Hf3VC2As2 (space group P3m1); DFT (r2SCAN); states at the Fermi level 0.39 per eV per atom
As2Rh5Y2 (space group No. 123); DFT (r2SCAN); mean Bader basin volume (Y) 14.0 Å³; mean Bader basin volume (Rh) 18.5 Å³; mean Bader basin volume (As) 16.6 Å³
Bi2La2SeTe (space group No. 99); r2SCAN+rVV10; band centre from the Fermi level (filled shells, Bi 6p) -2.30 eV; electrons per atom (filled shells, Te 5s) 1.6; band centre from the Fermi level (filled shells, Te 5s) -10.80 eV; electrons per atom (filled shells, Te 5p) 4.4; band centre from the Fermi level (filled shells, Te 5p) -2.48 eV; electrons per atom (filled shells, Se 4p) 4.6
AuBi2Cs3Rb2 (space group No. 166); r2SCAN shifted to the HSE06 gap + spin-orbit coupling; refractive index at 589 nm (across c) 3.06; refractive index at 589 nm (along c) 4.05
RhTiZn (space group No. 164); DFT (r2SCAN); width of hyperbolic range 0.00 eV; mean interband ε2 from 800 to 2500 nm 39
YPSe4 (space group P21/c); r2SCAN+rVV10 shifted to the HSE06 gap; refractive index at 589 nm (perpendicular to the bc plane) 2.59; refractive index at 589 nm (along b) 2.75; refractive index at 589 nm (along c) 2.84
CeNiGe2 (space group Cmcm); DFT (r2SCAN); mean Bader charge (Ce) 1.50 e; mean Bader charge (Ni) -0.48 e; mean Bader charge (Ge) -0.51 e
Ag3Ga4InLa2 (space group No. 115); DFT (r2SCAN); field gradient Vzz (La) 6.36 ×10²¹ V/m²; field gradient's asymmetry (La) 0.44; quadrupole coupling size (La) 31.7 MHz; highest NQR line (La) 6.66 MHz; field gradient Vzz (In) -7.01 ×10²¹ V/m²; field gradient's asymmetry (In) 0.00
K2PbZn (space group No. 63); DFT (r2SCAN); energy above hull 2 meV/atom; cohesive energy 1.72 eV/atom; density 4.00 g/cm³; formation energy with spin-orbit coupling -0.230 eV/atom
Br6Cs2TlV (space group No. 225); hybrid DFT (HSE06); sizes of the largest moments within atomic spheres (V) 1.85 μB
Hf2NZnZr (space group No. 63); DFT (r2SCAN) (remark: metallic, and in good metals electrons carry most of the heat); bulk over shear modulus 1.58; longitudinal sound speed 5.20 km/s; transverse sound speed 3.04 km/s; mean sound speed 3.38 km/s; Debye temperature 394 K; minimum lattice thermal conductivity 0.97 W/(m K)
CoCr2Ge (space group No. 216); DFT (r2SCAN); elastic constant (C11) 167 GPa; elastic constant (C12) 113 GPa; elastic constant (C44) 103 GPa
Ca3Na3O8Os (space group No. 166); DFT (r2SCAN); electrons per atom (filled shells, Os 5d) 4.9; band centre from the valence band top (filled shells, Os 5d) -6.32 eV; electrons per atom (filled shells, O 2p) 5.1; band centre from the valence band top (filled shells, O 2p) -2.95 eV
Al3GaRh2Sc2 (space group No. 8); DFT (r2SCAN); formation energy -0.85 eV per atom
Pd9ScY2 (space group No. 123); DFT (r2SCAN); mean Bader basin volume (Y) 13.1 Å³; mean Bader basin volume (Sc) 10.0 Å³; mean Bader basin volume (Pd) 18.2 Å³
O6Pd2Ru (space group No. 136); hybrid DFT (HSE06); calculated least direct gap 0.61 eV